According to r2SCAN meta-GGA, the (110) surface of Zr3Pt4Sb4 (I-42m) (remark: may be polar) has a surface formation energy of 1.46 J m⁻².

According to r2SCAN+D4, the (10-11) surface of Bi4TeS2 (R-3m) has a surface formation energy of 0.42 J m⁻².

According to r2SCAN meta-GGA, a (023)-oriented surface of rhodium boride (Rh3B) (Cmcm, #63) has a surface formation energy of 2.07 J m⁻².

According to r2SCAN meta-GGA, the (132) surface of HgZn2Se3 (Imm2) has a surface formation energy of 0.33 J m⁻².